orthorhombic La2AlTe (space group Cmcm)
functional: r2SCAN
remark: the magnetic order is undecided
largest atomic moment: 0.06 μB
magnetisation: 0.02 T
size of the spin polarisation at Fermi level: 10 %